First-principles data

Within DFT-PBEsol, an In atom occupying a Sn lattice site (InSn) (site 6 of 6) in Sn3Ge2 (Cm) (substituted fraction x = 1/18) is found to have an electronic density of states near the Fermi level (within about 0.4 eV) of 0.448 states/eV per atom.
La2Rh3ZnGe4 (P-4m2) was studied in r2SCAN+D3(BJ)-ATM, where its electronic density of states near the Fermi level (within about 0.4 eV) equals 0.584 states/eV per atom.
Y2Pt2Bi (P4/mbm) was studied in DFT-r2SCAN (remark: doubtful), where its electronic density of states near the Fermi level (within about 0.4 eV) equals 0.392 states/eV per atom.
Within TASK, S substituting for P (next to 1 P and 3 Pd) in Pd3AuP8 (R-3) (12.5% S) is found to have an electronic density of states near the Fermi level (within about 0.4 eV) of 0.376 states/eV per atom.
WTiMo2Te8 (P-6m2) was studied in rVV10, where its electronic density of states near the Fermi level (within about 0.4 eV) equals 0.312 states/eV per atom.
Ca substituting for Nb in Nb2AlC MAX phase (P63/mmc) (25% Ca) was studied in OFR2, where its electronic density of states near the Fermi level (within about 0.4 eV) equals 0.536 states/eV per atom.
Within rVV10, a neutral Ta antisite on the Hf site (TaHf) (site 2 of 2) in Hf3TaSe8 (P-3m1) (36-site supercell) is found to have an electronic density of states near the Fermi level (within about 0.4 eV) of 0.348 states/eV per atom.
BaMnCoP2 (I-4m2) was studied in r2SCAN+rVV10, where its electronic density of states near the Fermi level (within about 0.4 eV) equals 0.576 states/eV per atom.
PdAl (P213) was studied in rev-vdW-DF2 (remark: doubtful), where its electronic density of states near the Fermi level (within about 0.4 eV) equals 0.227 states/eV per atom.
An Y atom occupying a Ca lattice site (YCa) in CaCo4P2 (P42/mnm) (substituted fraction x = 1/4) was studied in HISS, where its electronic density of states near the Fermi level (within about 0.4 eV) equals 0.425 states/eV per atom.
Within DFT (LDA), a neutral Au antisite on the Cu site (AuCu) in ZrAuCu4 (F-43m) (24-site supercell) is found to have an electronic density of states near the Fermi level (within about 0.4 eV) of 0.442 states/eV per atom.
Within SOGGA, a Li atom occupying an Ag lattice site (LiAg) in α′-Ag3In (substituted fraction x = 1/24) (remark: doubtful) is found to have an electronic density of states near the Fermi level (within about 0.4 eV) of 0.306 states/eV per atom.
Hf3AlN (Cmcm) was studied in DFT-PBEsol, where its electronic density of states near the Fermi level (within about 0.4 eV) equals 0.507 states/eV per atom, its G_Hill equals 103.9 GPa, its isotropic Young's modulus in the Voigt–Reuss–Hill (VRH) scheme equals 256.7 GPa, its Poisson's ratio (Voigt–Reuss–Hill average) equals 0.235, its polycrystalline longitudinal elastic wave velocity vl equals 5.060 km s⁻¹ and its polycrystalline transverse sound velocity equals 2.979 km s⁻¹. When Hf3AlN (phase not stated) is measured, the shear modulus is 100 GPa (ceramic) and the Young's modulus is 246 GPa (ceramic).
A Ni atom occupying an In lattice site (NiIn) in fluorite-type AuIn2 (substituted fraction x = 1/16) was studied in DFT-PBEsol, where its electronic density of states near the Fermi level (within about 0.4 eV) equals 0.432 states/eV per atom.
Within SOGGA, B3N2As (P3m1) is found to have an electronic density of states near the Fermi level (within about 0.4 eV) of 0.089 states/eV per atom.
Within SCAN+rVV10, Fe2Al3 (I4/mmm) is found to have an electronic density of states near the Fermi level (within about 0.4 eV) of 0.830 states/eV per atom, a spin polarization near EF of -4.07 % and a highest spin moment of any atom of 0.017 μ_B.